| crystal | space group | system | theory | result |
|---|---|---|---|---|
| TaAs | I41md | (107) surface | r2SCAN | surface energy 2.15 J/m² |
| CeHSe | I41md | - | r2SCAN | lead of the best altermagnetic order over the best other -3.5 meV per magnetic atom |
| ruthenium germanide (Ru3Ge2) | #4 | - | r2SCAN | theoretical band gap 0.00 eV |
| cesium silver molybdenum sulfide (CsAgMoS4) | #82 | (1 1 0) surface plane | r²SCAN+rVV10 | surface energy 0.28 J/m² |